Simulation summary

Ag2GeS2Te in Imm2, (100) surface, 6.2 Å film by HISS → ionization potential (IP) 6.1 eV
(010)-oriented CaSn2S5 surface in P-1, d_slab = 12.8 Å by DFT (PBEsol) → ionization potential (IP) 6.0 eV
(11-20)-oriented RbTlI2 surface in R3m, d_slab = 14.7 Å by HISS → ionization potential (IP) 5.9 eV
CaS2O6, scandium replacing calcium (Sc_{Ca}) in a sheet, substitution level 1/4 by DFT (PBEsol) → ionization potential (IP) 2.8 eV
(100)-oriented BeCdSn2As4 surface in I-4, d_slab = 5.8 Å by hybrid DFT (HSE06) → ionization potential (IP) 5.0 eV
(010)-oriented Mg2CdTe3 surface in Cc, d_slab = 20.5 Å by r²SCAN+D3(BJ)-ATM → ionization potential (IP) 6.0 eV
(100)-oriented Rb2GeClBr3 surface in Immm, d_slab = 5.2 Å by hybrid DFT (HSE06) → ionization potential (IP) 5.3 eV
(100)-oriented GdCuOSe surface in P4/nmm, d_slab = 3.9 Å by HISS → ionization potential (IP) 4.9 eV
MoTlOI4 in C2, ultrathin sheet, 1L by r²SCAN+rVV10 (remark: not the ground state) → ionization potential (IP) 6.0 eV
(010)-oriented Ga2PAs surface in P21/m, d_slab = 9.8 Å by hybrid DFT (HSE06) → ionization potential (IP) 5.3 eV
(010)-oriented La4AuBr5 surface in C2/m, d_slab = 4.1 Å by hybrid DFT (HSE06) → ionization potential (IP) 2.7 eV
K2NiO2, (110) slab, roughly 11 Å in thickness, outermost Ni sites occupied by Fe by DFT (PBEsol) → ionization potential (IP) 3.4 eV
(101)-oriented EuAgSeF surface in P4/nmm, d_slab = 11.1 Å by hybrid DFT (HSE06) → ionization potential (IP) 4.8 eV
NaSrAs in F-43m, (110) surface, 7.6 Å film by hybrid DFT (HSE06) → ionization potential (IP) 3.9 eV
(11-20)-oriented Al3BN2P2 surface in P3m1, d_slab = 8.2 Å by DFT (r2SCAN) → ionization potential (IP) 5.1 eV
(10-10)-oriented Cd3S2Te surface in P63mc, d_slab = 11.1 Å by hybrid DFT (HSE06) → ionization potential (IP) 5.6 eV
(11-20)-oriented MgGeSb2 surface in P3m1, d_slab = 8.9 Å by WC → ionization potential (IP) 4.7 eV
MnAs2F12 in P-1, ultrathin sheet, layer count 2 by hybrid DFT (HSE06) → ionization potential (IP) 10.1 eV
SiS2, (010) film, about 12 Å thick, with O for the outermost S by DFT (PBEsol) → ionization potential (IP) 6.9 eV
(100)-oriented K2AgAuS2 surface in C2/m, d_slab = 12.1 Å by optB86b-vdW → ionization potential (IP) 4.0 eV
NaMg2AlS4 in I-42m, (100) surface, 12.0 Å film by DFT (r2SCAN) → ionization potential (IP) 6.3 eV
Cs2CuBrCl6 in I4/mmm, (100) surface, 3.7 Å film by DFT (PBEsol) → ionization potential (IP) 6.0 eV
MgPSe3 in R-3, ultrathin sheet, layer count 2 by MVS → ionization potential (IP) 6.5 eV
YBiV2O8 in I-4m2, (100) surface, 7.2 Å film by HSE12+SOC → ionization potential (IP) 8.4 eV